formula, symmetry, case, experiment, method, remark, result
tetragonal YHfGa₆, "P4/mmm, no. 123", -, -, rev-vdW-DF2, -, net spin moment 0.00 μB/atom
monoclinic AgSbSiO₅, "C2/c, no. 15", -, -, r2SCAN0, -, net spin moment 0.00 μB/atom
TlPbSe2, Pmmn, -, -, vdW-DF3-opt2, -, net spin moment 0.00 μB/atom
tetragonal Sc₃Ni₂, "I4/mmm, no. 139", -, -, r²SCAN, -, "ρph(300 K) along the best-conducting direction (r2SCAN) 23.53 uOhm cm; ratio of the largest to the smallest principal resistivity calculated with r2SCAN 1.16; Ziman resistivity ρe-ph at T = 77 K 4.70 uOhm cm; r2SCAN relative temperature coefficient of the electron-phonon resistivity, d(ln ρ)/dT, at 300 K 0.350 % per K; r2SCAN Drude scattering time τ at 300 K 8.9 fs; unscreened plasma frequency ωp from the r²SCAN functional 4.72 eV"
CoTi4Se8, C2/m, -, -, r²SCAN, -, crystal density 5.51 g/cm³; energy relative to competing phases -2 meV per atom; E_coh 4.56 eV atom⁻¹; density of states at the Fermi level 0.35 per eV per atom
cubic InGa₇As₈, "F-43m, no. 216", -, -, r2SCAN+rVV10, -, net spin moment 0.00 μB/atom
trigonal Sc₃Sb₂S, "P-3m1, no. 164", (10-12) facet, -, r2SCAN+rVV10, -, electron work function 3.72 eV
monoclinic manganese metasilicate (MnSiO₃), "P2₁/c, no. 14", -, density 3.819 g/cm³ (primitive clinopyroxene), r2SCAN+U, -, crystal density 3.78 g/cm³; energy relative to competing phases -1 meV per atom
orthorhombic LaNiGe₂, "Cmcm, no. 63", -, -, anisotropic Eliashberg theory in r2SCAN, -, anisotropic Migdal–Eliashberg critical temperature Tc calculated with r²SCAN 0.4 K
orthorhombic Sr₃Ga₄, "Immm, no. 71", -, -, "r2SCAN, for the best-conducting or the mean polarisation", above a zero of ε1 at 0.69 eV that is too damped to count, energy of the first plasmon for the polarisation of highest conductivity or averaged over polarisations 11.08 eV
tetragonal Ag₂HgSiSe₄, "I-4, no. 82", -, -, "HSE06, on the structure from r2SCAN, of the electrons alone, at long wavelengths", -, Δn (HSE06) 0.002; refractive index n (HSE06) 2.711
tetragonal Cr₈Ru, "I4/mmm, no. 139", -, -, r²SCAN, -, E_form 0.05 eV atom⁻¹
Sc3Rh2Ga9, Immm, -, -, "phonons alone in PBEsol, at 300 K", -, electron λ_mfp(300 K) 6.9 nm
monoclinic Mn₆AlSi, "C2/m, no. 12", -, -, r²SCAN, -, crystal density 6.02 g/cm³; energy relative to competing phases 31 meV per atom; E_coh 3.66 eV atom⁻¹; density of states at the Fermi level 0.51 per eV per atom
monoclinic Mg₂NiTa₂O₈, "C2/c, no. 15", -, -, "r2SCAN+U, at 300 K with vibrations", -, vibrationally corrected r²SCAN+U equilibrium volume at 300 K 11.08 Å3/atom
MgCdSi2P4, I-4, -, -, r2SCANh, -, average volume per atom 20.9 Å3/atom
monoclinic RbAgPS₃, "C2/m, no. 12", (100) facet, -, r²SCAN, -, specific surface energy 0.15 J/m^2
orthorhombic MgZnS₂, "Pna2₁, no. 33", -, -, G0W0 from r2SCAN (with r2SCAN's spin-orbit coupling added), -, calculated smallest direct gap from G0W0 with spin-orbit coupling 4.67 eV; calculated energy difference between the lowest direct and fundamental quasiparticle gaps (G₀W₀ including spin–orbit coupling) 0.00 eV
tetragonal CuGa₂Te₄, "I-42m, no. 121", -, -, "the bands' velocities (r2SCAN, with PBEsol's spin-orbit correction)", -, "unscreened free-carrier plasma energy (r2SCAN meta-GGA, any SOC correction included) 2.65 eV"
cubic scandium dodecaboride, -, -, "density 2.836 g/cm³ (cubic, X-ray density)", r²SCAN, -, crystal density 2.86 g/cm³; energy relative to competing phases -18 meV per atom; E_coh 6.25 eV atom⁻¹; density of states at the Fermi level 0.08 per eV per atom
cubic Bi₁₂SbO₂₀, "I23, no. 197", -, -, r²SCAN, -, crystal density 8.91 g/cm³; energy relative to competing phases 48 meV per atom; E_coh 3.90 eV atom⁻¹; density of states at the Fermi level 0.25 per eV per atom
orthorhombic BaCuScS₃, "Cmcm, no. 63", -, -, "MPB, on r2SCAN with the gap of HSE06", -, "minimum waveguide pitch (two guides, λ = 1310 nm) 1294 nm"
hexagonal In₄Te₃S, "P6₃mc, no. 186", -, -, "G0W0 from r2SCAN, before the exciton", -, "calculated QP gap Eg (G₀W₀, no e–h interaction) 0.96 eV"
hexagonal RbPbIO₆, "P6₃22, no. 182", -, -, HSE, -, net spin moment 0.00 μB/atom
cubic Tm₆Cu₁₆Al₇, "Fm-3m, no. 225", -, -, r²SCAN, -, crystal density 8.24 g/cm³; energy relative to competing phases -15 meV per atom; density of states at the Fermi level 0.45 per eV per atom
orthorhombic Hg₂CdSe₃, "Imm2, no. 44", "temperature: 300, grain: 20", -, Boltzmann equation in r2SCAN, without scattering by electrons, "r2SCAN BTE lattice thermal conductivity at 300 K, averaged over x, y and z 0.61 W/m·K; smallest principal value of the lattice thermal conductivity tensor at 300 K from the Boltzmann transport equation with r²SCAN 0.54 W/m·K; κL,max/κL,min at 300 K (r2SCAN, BTE) 1.28; direction-averaged κL (r2SCAN, 300 K, 20 nm grains) 0.373 W/m·K"
CdZn3S4, I-42m, (110) surface, -, r²SCAN, -, specific surface energy 0.52 J/m^2
hexagonal Ti₃GeN₂, "P6₃/mmc, no. 194", -, -, linear response in r2SCAN, -, electron-phonon coupling constant λ 0.53
rhombohedral CaSn(BO₃)₂, "R-3, no. 148", -, -, DD-r2SCANH with spin-orbit coupling, -, offset of the lowest direct gap above the band gap computed with DD-r²SCANH 0.36 eV
Hf7SiO16, P1, -, -, "at 0 K, r2SCAN", -, maximum clamped Pockels coefficient r^S 1.40 pm/V; maximum clamped n³r/ε (ε along the applied field) 0.71 pm/V; constant-strain EO figure of merit n³r in the most favorable direction 13.5 pm/V
hexagonal Sc₃CuAl₃Si₂, "P-62m, no. 189", (30-31) facet, -, r²SCAN, -, specific surface energy 1.56 J/m^2
trigonal Pt₂Au, "P-3m1, no. 164", (01-11) facet, -, r²SCAN, -, specific surface energy 1.37 J/m^2